{"compound": "3C-carborundum", "space_group": "F-43m, cubic", "system": "Y(Si) defect, zero net charge, N↑ − N↓ = 1", "method": "DFT-HSE06", "remark": "from a small supercell, whose images affect the defect strongly", "radial distance R of the 3 nearest C atoms from Y [Å]": 2.19, "Y–C bond-stretching force constant (3 nearest C neighbours) [eV/Å²]": 12.2, "d(Y–C) for the 4th nearest C atom [Å]": 2.21, "spring constant along the line from yttrium to the 4th closest carbon atom [eV/Å²]": 10.4}